With rev-vdW-DF2, we obtain for CH3C(C)CH3(ad) → CH3C(C)CH2(ad) + H(ad) on β-Mo2N(001) (Mo/N-terminated) (remark: not checked against measurements) a reaction energy with each species adsorbed separately of -0.11 eV. Calculations on CH2CHC(C)O* + O* -> CHCHC(C)O* + OH* on Ru (10-15) with RPBE//rev-vdW-DF2 (remark: not checked against measurements) yield a reaction energy with each species adsorbed separately of 0.68 eV. Calculations on the reaction AlFI3* → AlI3* + F* on Al-terminated Al3Ta(110) with r2SCAN+rVV10//rev-vdW-DF2 (remark: this method puts whole depositions too far uphill; an adsorbate has partly split) yield a reaction energy with each species adsorbed separately of -0.46 eV. With r2SCAN+rVV10//rev-vdW-DF2, we obtain for the reaction CH3CCH* → CH2CCH* + H* on Mo(321) (remark: not checked against measurements) a reaction energy with each species adsorbed separately of -0.25 eV. With optB88-vdW//rev-vdW-DF2, we obtain for cyclo[CH2CH2CH2CH2CHCH]* → cyclo[CH2CH2CH2CHCHCH]* + H* on CsCl-type RuSi(110) with mixed Ru/Si termination (remark: not checked against measurements) a reaction energy with each species adsorbed separately of 0.37 eV. Calculations on Si3H8* → SiH3SiH2* + SiH3* on Si/CoSi2(111) (Si-terminated substrate, 16.1 added Si/nm²) (1.12 nm² cell) with rev-vdW-DF2 (remark: not checked against measurements) yield a reaction energy with each species adsorbed separately of -1.16 eV. Calculations on the reaction H2* + Br* → HBr* + H* on Si-terminated C54-TiSi2(111) with r2SCAN+rVV10//rev-vdW-DF2 (remark: not checked against measurements) yield a reaction energy with each species adsorbed separately of 0.69 eV. Calculations on the reaction P (adatom) + Ge (top layer) → P (top layer) + Ge (adatom) (an adatom's exchange into the top layer) on clean (001) surface of germanium with 2×1 periodicity (2.56 nm² cell) with RPBE//r2SCAN+rVV10 (remark: not checked against measurements) yield an energy of the products relative to the reactants of -0.26 eV.